## Si(100)-(2×1), with one Br on each dimer atom, etch step (*Si)SiBr3 → *SiBr + SiBr2(g) (SiBr2 leaving; once the site has reacted with 2 HBr), 1.18 nm² cell
transition-state theory on HSE06-D3(BJ)//r2SCAN+rVV10 with a CCSD(T) cluster correction results
remark: r2SCAN+rVV10 missed its lab check on barriers; includes the strain of a crowded layer
log10 of the first-order rate constant k (s⁻¹) for crossing the barrier at 25 °C: -11.0
log10 of the first-order rate constant k (s⁻¹) for crossing the barrier at 250 °C: -0.5
log10 of the first-order rate constant k (s⁻¹) for crossing the barrier at 600 °C: 5.1

## otherwise H-covered Si(001)-2×1, with its top three layers of Ge, reaction Cl* + H* → HCl(g) (recombinative desorption) at neighbouring atoms of two dimers in one row (Ge-Cl and Ge-H), 2.36 nm² cell
transition-state theory on rev-vdW-DF2//r2SCAN+rVV10 results
remark: r2SCAN+rVV10 missed its lab check on barriers; the saddle may be that of another motion
base-10 logarithm of the barrier-crossing rate constant in s⁻¹ at 400 °C: 2.2
base-10 logarithm of the barrier-crossing rate constant in s⁻¹ at 600 °C: 5.2
base-10 logarithm of the barrier-crossing rate constant in s⁻¹ at 800 °C: 7.0
base-10 logarithm of the barrier-crossing rate constant in s⁻¹ at 1000 °C: 8.3

## (101)-oriented α-cristobalite SiO2 with 4.9 single surface silanol groups per square nanometer, etch step (*O)2TiF2 + HF(g) + H2O(g) → (*O)TiF3 + *OH + H2O(g) (HF breaking the Ti-O back bond, with H2O as the proton's relay; once the site has reacted with 1 HF; Ti in place of the reacting Si atom; the site also has a dative bond to *OH), periodic slab with a lateral area of 1.63 nm²
transition-state theory on r2SCAN+rVV10 results
remark: this method missed its lab check on barriers; the products lie above the transition state
common logarithm of the rate coefficient in s⁻¹ for crossing the barrier from the adsorbed state at 25 °C: 1.8
common logarithm of the rate coefficient in s⁻¹ for crossing the barrier from the adsorbed state at 250 °C: 7.0
common logarithm of the rate coefficient in s⁻¹ for crossing the barrier from the adsorbed state at 600 °C: 9.8